Simulation summary

Within RPBE on rescaled rev-vdW-DF2 geometries, the In_Si defect 3.1 Å beneath the Ni-terminated (100) surface of δ-Ni2Si (axes b < a < c) (remark: the same calculation in rev-vdW-DF2 missed its lab check on pure metals) is found to have a segregation energy ΔE_seg referenced to a like site 3.5 Å beneath the surface (negative values favour this site) of 0.05 eV.

Mg substituting for one Co atom at a depth of 0.9 Å in Co/Si-terminated CoSi(100) (Mg relaxes off the site) was studied in BEEF-vdW on rescaled rev-vdW-DF2 geometries (remark: the same calculation in rev-vdW-DF2 missed its lab check on pure metals), where its segregation energy ΔE_seg referenced to a like site 4.3 Å beneath the surface (negative values favour this site) equals -1.52 eV.

Within PBEsol on r²SCAN geometries, interstitial H at the I3 (T2) stacking fault on (0001) in Si [P63/mmc] (charge +1) (remark: not checked against measurements) is found to have a segregation energy at the most favorable site in or next to the fault (negative if bound) of -0.018 eV.

B substituting for Al at an intrinsic stacking fault (ISF) on (111) in aluminum nitride [F-43m] (charge 0) was studied in PBEsol on rescaled r²SCAN geometries (VASP) (remark: not checked against measurements), where its segregation energy at the site closest to the fault plane (negative = bound) equals -0.077 eV.